Simulation summary

## orthorhombic Bi₂O₅Sr₂ in Pnma, No. 62
r2SCAN+rVV10 results
heat of formation: -2.18 eV/atom

## monoclinic Ba₅O₆Y in C2/m, No. 12
r2SCAN+rVV10 results
heat of formation: -2.93 eV/atom

## VMn4Co14 in P-1
r2SCAN results
heat of formation: -0.11 eV/atom

## tetragonal La₂O₄Zn in I4/mmm, No. 139
r2SCAN results
heat of formation: -3.03 eV/atom

## monoclinic Ga₂S₂Se₂Zn in C2, No. 5
r2SCAN+rVV10 results
heat of formation: -0.80 eV/atom

## hexagonal FO₃SiY in P-62c, No. 190
r2SCAN results
heat of formation: -3.58 eV/atom

## tetragonal Ge₂PSZr₂ in P4/nmm, No. 129
r2SCAN results
heat of formation: -1.09 eV/atom

## monoclinic O₆TiW₂ in P2₁/c, No. 14, spin polarization neglected
r2SCAN results
heat of formation: -2.46 eV/atom

## spinel CuNi₂S₄
r2SCAN results
heat of formation: -0.43 eV/atom

## Ir8Si in Cmmm
r2SCAN results
heat of formation: -0.09 eV/atom

## cubic Cs₃Sb in Fm-3m, No. 225
HSE06+D3 results
heat of formation: -0.52 eV/atom

## tetragonal AlP in P4/nmm, No. 129
r2SCAN+rVV10 results
heat of formation: -0.37 eV/atom
expt.: AlP (F-43m): formation enthalpy = -166.5 kJ/mol, or -0.8628 eV/atom (single crystal, 298 K)